DFT results

Within LDA, lead replacing gallium in silver gallate (AgGaO<sub>2</sub>) (space group Pna2<sub>1</sub>) (substitution level 1/8) (remark: doubtful: it includes the strain energy of another functional's geometry) is found to have a substitution energy of 3.11 eV.
Within BEEF-vdW, substitutional gold in alpha-titanium (space group P6<sub>3</sub>/mmc) (substitution level 1/36) is found to have a density of states within about 0.4 eV of the Fermi level of 1.344 states/eV per atom.
A 2D sheet of Hf<sub>2</sub>ZrS<sub>4</sub>Se<sub>2</sub> (space group C2) (3 ML) was studied in MGGAC, where its electron affinity equals 5.31 eV.
A neutral tin-on-tellurium antisite in In<sub>2</sub>SnTe (space group I-42d) (32 atoms per supercell) was studied in SCAN+rVV10, where its calculated gap between filled and empty levels equals 0.000 eV.
Cd substituting for Zn in TiZnIn2 (space group P4/mmm) (1 in 8) was studied in SCAN+rVV10 (remark: doubtful: it includes the strain energy of another functional's geometry), where its substitution energy equals 0.24 eV.
Mn<sub>2</sub>Co<sub>2</sub>SiGe (space group Pmn2<sub>1</sub>) was studied in PBEsol, where its energy of formation equals -0.35 eV per atom.
Within PET-OMat-S (machine-learned potential), the (100) surface of NiS2 (space group Pnnm) (4.5 Å film) is found to have a surface energy of 0.59 J/m².
Within r²SCAN, Ta<sub>3</sub>Mo<sub>2</sub> (space group I4/mmm) is found to have an energy of formation of -0.17 eV per atom.